Simulation summary

HSE06 on r2SCAN geometries gives an O atom (bonded to 3 In at 2.04 to 2.07 Å) in In₂O₃ with an amorphous structure (pristine, quenched model 3) (remark: such values missed their lab check; a learned potential made the glass) a ¹⁷O quadrupolar coupling constant C_Q of 4.80 MHz.

DFT (r2SCAN) predicts that a Zn atom (bonded to 3 O; to 4 O without the defect; 1.95 Å from the defect) at an O vacancy (charge 0; the missing O was bonded to 4 Zn; nearest metals Zn at 1.5 Å, Zn at 1.8 Å, Zn at 2.0 Å, Zn at 2.4 Å and Zn at 3.2 Å) in amorphous InZnO_x (In/Zn = 1/5) (remark: not checked against measurements; a learned potential made the glass; with the core hole its sign may differ) has a Zn 1s binding energy shift in the initial-state approximation, relative to the Zn mean in the pristine film of 0.84 eV and a Zn 1s binding energy shift without final-state effects, relative to the same atom in the absence of the defect of 0.59 eV.

r2SCAN ΔSCF predicts that the O atom (of those within 4 Å) whose 1s level changes most at an O vacancy holding one H (charge -1; with two electrons trapped on metals) in a-InGaZnO₄ obtained at a quenching rate of 270 K ps⁻¹ (remark: not checked against measurements; a learned potential made the glass; without the cell's charged background, about 0.2 eV higher per unit of positive charge; most sites may ionize in a larger cell; some sites aren't minima in HSE06; most sites include a lasting rearrangement of the glass; most sites are probably less stable than at charge +1) has a ΔE_B(O 1s) relative to the O average in the defect-free film (mean of 22 sites) of -0.33 eV, an O 1s BE shift vs. the defect-free film's O mean (lowest of 22 sites) of -1.50 eV, an O 1s core-level shift (CLS) from the mean O 1s BE of the defect-free film, maximum across 22 sites of 0.81 eV, a ΔBE(O 1s) vs. the defect-free film's O mean, avg. of the 3 sites bonded to 1 In + 2 Ga of -0.06 eV and an O 1s XPS binding-energy shift from the element's average in the defect-free film (mean over the 3 sites with a bonding environment of 1 In, 1 Ga and 1 Zn) of -0.34 eV.

r2SCAN+rVV10 predicts that a short-circuited Pt(111)/wurtzite Al₀.₆₇Sc₀.₃₃N(0001)/Pt(111) capacitor (8 cation planes thick, ordered alloy with zigzag chains of the rarer cation, fcc Pt strained to fit the film, abrupt single-domain model, at the interface that the polarization points away from) (remark: not checked against measurements) has an interfacial N–Pt contact density (N in the film, Pt in the electrode) of 10.9 per nm², a smallest interatomic separation between film-side N and electrode-side Pt of 2.09 angstrom, an average N–Pt contact length (N in the film, Pt in the electrode) of 2.12 angstrom, an interfacial Sc–Pt contact density (Sc in the film, Pt in the electrode) of 14.5 per nm², a smallest interatomic separation between film-side Sc and electrode-side Pt of 2.67 angstrom and an average Sc–Pt contact length (Sc in the film, Pt in the electrode) of 3.32 angstrom.

vdW-DF2 gives H₂O adsorbate on the clean (0001) surface of ruthenium (molecular adsorption, coverage 0.99 nm⁻²) a shortest O-Ru bond length between adsorbate and surface of 2.40 angstrom.

LAK on r2SCAN geometries gives crystalline Si₃Ge (P-4m2) with 7.5×10²⁰ cm⁻³ of As impurities at 2.08% Si-site occupancy (ordered alloy, periodic array of neutral dopants, site beside 2 Si and 2 Ge, at the undoped r2SCAN lattice, site symmetry mm2, no spin-orbit coupling) (remark: not checked against measurements; another form is close in energy, and other methods may prefer it) a no. of mobile electrons per dopant atom of 1.

transition-state theory on rev-vdW-DF2//r2SCAN+rVV10 gives HfCl4 adsorbed on a full inhibitor layer of aniline (bound by aniline → C6H6N* + H*; 2.7 per nm²) on bare NiSi(010), in the setting Pnma, whose b is the shortest axis (1.13 nm² cell) (remark: not checked against measurements; the slab has a lower form; with estimated vibrations) an Arrhenius parameter E_a of molecular desorption at 250 °C of 0.92 eV, a log10 of the rate constant for non-dissociative desorption in s⁻¹ at 150 °C of 7.0, a log10 of the rate constant for non-dissociative desorption in s⁻¹ at 250 °C of 9.1 and a log10 of the rate constant for non-dissociative desorption in s⁻¹ at 350 °C of 10.6.

ωB97M-V//ωB97X-D3(BJ) predicts that the gas-phase dissociation ZnMeEt⁺ → ZnEt + CH3⁺ (remark: not checked against measurements) has an E_diss at 0 K of 4.38 eV.

HSE06 + Boltzmann transport with a constant relaxation time predicts that WGe2 in Pnma (r2SCAN structure, axes b < a < c) (remark: the same calculation in r2SCAN missed its lab check on Hall coefficients for a constant mean free path; a component's sign depends on the scattering that is assumed) has an ordinary Hall coefficient for B ∥ a and ω_cτ ≪ 1 at 295 K (R_H < 0 for electrons) of -2.14 ×10⁻¹⁰ m³/C, an ordinary Hall coefficient for B ∥ b and ω_cτ ≪ 1 at 295 K (R_H < 0 for electrons) of -84.6 ×10⁻¹⁰ m³/C, an ordinary Hall resistivity per unit field ρ_H/B at 295 K for weak B along c (negative for electron-like conduction) of -73.1 ×10⁻¹⁰ m³/C and an ordinary R_H at 295 K (low-field limit, directional average, negative if electron-like) of -53.3 ×10⁻¹⁰ m³/C.

transition-state theory on r2SCAN+rVV10 predicts that bis(ethylbenzene)molybdenum adsorbed on a full inhibitor layer of bis(dimethylamino)dimethylsilane (bound by SiMe2(NMe2)2 → SiC4H12N* + C2H6N*; 1.1 per nm²) on clean TiN (100) facet (in-plane cell area 1.78 nm²) (remark: not checked against measurements; a structure isn't fully relaxed; with estimated vibrations) has an Arrhenius parameter E_a of molecular desorption at 250 °C of 0.72 eV, a log10 of the prefactor of molecular desorption in s⁻¹ at 250 °C of 18.4, a log10 of the rate constant for non-dissociative desorption in s⁻¹ at 150 °C of 9.9, a log10 of the rate constant for non-dissociative desorption in s⁻¹ at 250 °C of 11.6 and a log10 of the rate constant for non-dissociative desorption in s⁻¹ at 350 °C of 12.6.

optB88-vdW//rev-vdW-DF2 gives the decomposition of surface-bound P2 to 2 surface-bound phosphorus atoms on the Mo(110) facet (remark: not checked against measurements) a reaction energy with each species adsorbed separately of -1.40 eV.

r2SCAN+rVV10//PBE0-D3(BJ) predicts that the gas-phase reaction Al(C2H5)2(MeCp) → Al(MeCp) + CH3CH2CH2CH3 (remark: not checked against measurements) has an enthalpy change for the reaction at 298 K of 32.8 kJ/mol.

ωB97M-V//ωB97X-D3(BJ) gives gaseous Al(acac)3 (name: tris(acetylacetonato)aluminium) a C 2p AO contribution to the ionized MO (vertical ionization) of 60 %, an O 2p AO contribution to the ionized MO (vertical ionization) of 35 % and an RMS radius of the orbital vacated by vertical ionization of 1.7 angstrom.

transition-state theory on ωB97M-V//PBE0-D3(BJ) gives the gas-phase reaction SiH3(StBu) → SiH2 + tBuSH (remark: not checked against measurements; the saddle lies below the separated products) a log10 of the first-order rate coefficient at the high-pressure limit, in s⁻¹, at 200 °C of -15.2, a log10 of the first-order rate coefficient at the high-pressure limit, in s⁻¹, at 300 °C of -10.2 and a log10 of the first-order rate coefficient at the high-pressure limit, in s⁻¹, at 400 °C of -6.7.

transition-state theory on ωB97M-V//r2SCAN+rVV10 gives the reaction O-H* + HfCl4 → O-HfCl3* + HCl at a full inhibitor layer of butylphosphonic acid (bound by BuPO3H2 + OH* → PC4H10O3* + H2O; 3.4 per nm²) on a-TiO₂ with an OH site density of 4.1 sites/nm² (1.46 nm² surface unit cell, gas-phase pressure of 10 Pa) (remark: not checked against measurements; a surface atom is drawn up, over an unknown barrier; from a constrained structure, not a true saddle; one patch of a glass that a learned potential made; with estimated vibrations) a log10 of the first-order rate constant for reaction of the adsorbed species, in s⁻¹, at 250 °C of -20.3.

DFT (r2SCAN) gives SiC in P63mc (4H polytype, in compression along [10-10], other stresses relaxed) a change in volume when compressed to 12% strain of -8.0 %, a change in volume when compressed to 14% strain of -9.1 %, a change in volume when compressed to 16% strain of -10.1 %, a change in volume when compressed to 16.6% strain of -10.3 %, a change in volume when compressed to 17.3% strain of -10.6 % and a change in volume when compressed to 18% strain of -10.9 %.

r2SCAN+rVV10 predicts that the etch step (*O)Si(CH3)3 + FNO(g) → (*O)SiF(CH3)2 + CH3(NO)(g) (FNO replacing CH3) on tetragonal α-cristobalite SiO₂(101) slab covered by 2.4 OSi(CH3)3 and 2.4 OH per nm² (1.63 nm² slab cell) (remark: not checked against measurements; a better way to the gas may need less; a structure isn't fully relaxed) has a desorption energy of the gaseous reaction product of 0.37 eV.

DFT (r2SCAN) predicts that Sn-doped m-ZrO₂ (space group P21/c), 3.12 cat.% Sn, with uncompensated O vacancies at 1.56% of O sites (zero stress, one Zr₃₁SnO₆₃ special quasirandom structure (SQS)) (remark: not checked against measurements) has a ⟨ε^S⟩, static relative permittivity of 20.9, an average high-frequency dielectric constant ε_∞ of 4.97, a smallest principal value of ε_r^S (static) of 17.3, a middle eigenvalue of the static dielectric tensor at fixed strain of 21.9 and a maximum principal value of the clamped static dielectric tensor (constant strain) of 23.4.

r2SCAN+rVV10//rev-vdW-DF2 gives the loss of one H atom from adsorbed CH₃N(CH₃)CHO to the Cu(111) surface, leaving CH₃N(CH₃)CO* and H* (remark: not checked against measurements) a reaction energy with each species adsorbed separately of 0.22 eV.

DFT (r2SCAN) predicts that an In atom (bonded to 6 O; 2.59 Å from the defect) at interstitial H (charge +1; as a hydroxyl; nearest metals Zn at 2.3 Å, In at 2.6 Å, In at 2.7 Å, In at 2.7 Å and Zn at 3.0 Å) in amorphous In-Ga-Zn-O (In:Ga:Zn = 5:1:3) (remark: such values missed their lab check, which had only other elements; a learned potential made the glass) has an indium-115 quadrupolar coupling C_Q of 71 MHz and a quadrupolar asymmetry parameter η_Q of 0.41.

scalar-relativistic MP2 predicts that an isolated pair of neutral Cu and Re atoms (lowest electronic state found, head-on collision, by centre-of-mass energy) (remark: not checked against measurements; lacks spin-orbit coupling, which matters here) has a distance of closest approach r_0 at E = 1 eV of 1.918 angstrom, a distance of closest approach r_0 at E = 3 eV of 1.791 angstrom and a distance of closest approach r_0 at E = 30 eV of 1.341 angstrom.

ωB97M(2)//PBE0-D3(BJ) gives the gas-phase reaction SiMe2(NMe2)2 + H2O → SiMe2(NMe2)(OH) + HNMe2 (remark: not checked against measurements) a ΔH(298 K) of reaction of -42.6 kJ/mol.

r2SCAN + Boltzmann transport with electron-phonon scattering predicts that RhSi in Pnma (axes b < a < c) (remark: this method missed its lab check) has a ρ_ph along the a axis at 295 K of 245 micro-ohm cm, a ρ_ph along the b axis at 295 K of 24.2 micro-ohm cm, a c-axis phonon-limited resistivity at 295 K of 65.6 micro-ohm cm, a resistivity due to phonon scattering at T = 295 K (1/σ_avg, with σ averaged over directions) of 49.4 micro-ohm cm and a phonon-limited electron mean free path at 295 K, calculated as ρλ divided by the phonon-limited resistivity of 5.21 nm.

ωB97M-V/C-PCM//B3LYP-D4 predicts that the reaction in water of the HF₂⁻ anion with the silicon nitride model compound Si(NHSiH₃)₂(NH₂)-NH₂ to break the Si–N bond (associative pathway, 3 additional explicit waters, etchant concentration 1 mol/L) (remark: this method missed its lab check) has a ΔG_RC relative to isolated reactants (T = 25 °C) of 36.4 kJ/mol, a G_rel of the 1st TS (forming Si–F bond, 25 °C, zero at separated reactants) of 52.3 kJ/mol, a Gibbs free energy of the first intermediate (adduct) relative to the separated reactants at 25 °C of -8.8 kJ/mol, a Gibbs free energy of the second intermediate (adduct) relative to the separated reactants at 25 °C of -11.4 kJ/mol, a free energy of the second transition state (Si–N bond breaking) relative to the isolated reactants at 25 °C of 2.1 kJ/mol and a G_rel of the product complex (25 °C, reference: infinitely separated reactants) of -49.1 kJ/mol.

r2SCAN on HSE06 geometries predicts that oxygen-site nitrogen neighboring an oxygen vacancy (NO–VO) in baddeleyite (zirconia) (charge 0, spin 1/2, on the O site with 4 Zr at a mean 2.21 Å and the O site with 3 Zr at a mean 2.09 Å, about C1 symmetry, nucleus: Zr with 5 O at 2.09 to 2.18 Å and 1 N at 2.12 Å, 4.14 Å from the atom with the most spin) (remark: hardly checked against measurements for such a metal; the orbital term is left out, and may be large; the isotropic part lacks core polarization; in a test radical the isotropic part was over 25% off the all-electron value) has an anisotropic component (A∥ − A_iso)/2 of the ⁹¹Zr hyperfine tensor of -6.86 MHz.

transition-state theory on optB88-vdW//r2SCAN+rVV10 (no better than guessing on published processes) predicts that the initial uptake of (diisopropylamino)silane with no inhibitor on bare Cu(111) vs. methylated a-SiO₂ as a SiOCH model (2.8 nm⁻² Si-CH₃, 1.4 nm⁻² OH) (precursor supplied at 10 Pa) (remark: r2SCAN+rVV10 missed its lab check on sticking probabilities; first steps on ideal surfaces, not a film's selectivity; one patch of a glass that a learned potential made; the slab may have a lower form; this approach missed its lab check on selectivity; uptake on Cu(111) may be too high) has a log10 of the Cu(111)/SiOCH uptake rate ratio at 150 °C of 0.7, a log10 of the Cu(111)/SiOCH uptake rate ratio at 250 °C of 1.8 and a log10 of the Cu(111)/SiOCH uptake rate ratio at 350 °C of 2.6.

ωB97X-D3(BJ) predicts that gaseous GeH2(vinyl)⁺ (singlet, cation of: dihydrido(vinyl)germanium) has a zero-point vibrational energy of 1.580 eV, a lowest harmonic vibrational frequency of 224 1/cm and a highest harmonic vibrational frequency of 3251 1/cm.

HSE06 on r2SCAN geometries gives a Zn atom (bonded to 5 O; 3.62 Å from the defect) at an O vacancy holding two H (charge 0; as two H on metals; the missing O was bonded to 2 In and 2 Ga; nearest metals Ga at 1.7 Å, Ga at 2.2 Å, In at 2.4 Å, In at 2.4 Å and Zn at 3.6 Å) in amorphous In-Ga-Zn oxide (In:Ga:Zn = 4:2:3) (remark: such values missed their lab check; a learned potential made the glass) an electric quadrupole interaction constant C_Q(⁶⁷Zn) of 8.8 MHz.

DFT (r2SCAN) gives interstitial O in a stack of monoclinic ZrO2(010) between TiN(001) electrodes with 5.5 more O per nm² (2.5 Å from the electrode's outer plane at interface 1, 9.2×10¹³ per cm²) (remark: one site in one model; only its sign was checked against measurements) an electron barrier shift (positive for an increase in effective work function) of 0.18 eV.

HSE06 ΔSCF on r2SCAN geometries gives amorphous InGaO_x (In/Ga = 3/1) (pristine, quenched model 2) (remark: such values missed their lab check; a learned potential made the glass) a change in mean BE(O 1s) − mean BE(In 3d) vs. crystalline In₂O₃ of -0.02 eV and an average O 1s − Ga 2p core-level binding energy difference minus that of crystalline β-Ga₂O₃ of -0.46 eV.

PBE0-D3(BJ) on r2SCAN+rVV10 geometries gives the reaction Si-O + H2O → Si-OH + H-O of one molecule with one Si-O bond in amorphous Si₃₆F₈O₆₈ representing fluorosilicate glass (SiOF) with 7 at.% F (one bond selected for low TS and product energies, r = 1.63 Å, CN(attacked Si) = 4 O, CN(leaving O) = 2 Si, angle at the leaving atom 123°) (remark: the glass is a bond-switching model) a calculated zone-centre energy gap of the cell prior to the molecule's arrival of 8.41 eV, a calculated cell bandgap at the Γ point with the molecule adjacent, prior to reaction of 7.77 eV, a calculated E_g (Γ point, TS) of 8.32 eV and a calculated zone-center band gap of the reacted supercell of 8.26 eV.

HSE06+rVV10 on r2SCAN+rVV10 geometries gives lone lithium atom on a free-standing one-layer 1H-WSe₂ membrane with one vacant Se column (two Se atoms missing) (remark: the same calculation in r2SCAN+rVV10 missed its lab check; the path crosses beside the opening) a penetration transition-state energy vs. free atom of 1.22 eV and an E_TS for penetration vs. adatom on the pristine sheet of 2.40 eV.